Simulation summary

Compound, Space group, Case, Functional, Result
Ti2C, Fd-3m, -, optB88-vdW, cell volume per atom 13.3 Å3/atom
monoclinic LiBeB, P21/m, -, r2SCAN+rVV10, magnetic moment 0.00 μB per atom
orthorhombic ScNiGe, Pnma, -, r²SCAN, formation energy from the elements -0.85 eV per atom
monoclinic palladium(II) selenate (PdSeO4), C2/c, temperature: 300, Boltzmann equation in the hybrid HSE06, "HSE06-BTE ⟨κ_l⟩ at 300 K 6.27 W m-1 K-1; min. principal κ_L (300 K, BTE, HSE06) 3.47 W m-1 K-1; κ_L,max/κ_L,min at 300 K (HSE06, BTE) 2.50; average fractional linewidth Γ/ω at T = 300 K from the HSE06 phonon BTE 2.29 %; HSE06 BTE fraction of phonon thermal conductivity arising from intermode tunneling at 300 K 4.38 %"
monoclinic Bi3MoO7, C2, -, HSE06, cell volume per atom 14.8 Å3/atom
Sc6SbO12, R-3, -, r²SCAN, maximum local moment m_max 0.13 μB; magnetic polarization J 0.05 T; absolute DOS spin polarization at E_F 95 %; magnetic energy difference ΔE = E_other − E_FM (lowest-energy other order) 5 meV per magnetic atom
rock-salt TaC, Fm-3m, -, GGA-PBEsol, resistivity of a square wire of width 8 nm at 300 K 19.5 micro-ohm cm
cubic Ca3Ir4Ge4, I-43m, -, "HSE06, intrinsic part, bands filled at 300 K", "spin Hall conductivity σ_SH from the HSE06 hybrid functional 786 ħ/e S/cm; unconventional spin Hall conductivity (HSE06, spin polarisation along the spin flow) 0 ħ/e S/cm"